RPBE at r2SCAN's lattice run on wurtzite AlN (P63mc, no. 186), C_{N}–C_{N}, defect charge +3, Cs point symmetry finished: bond length C-C (at the defect) = 1.357 Å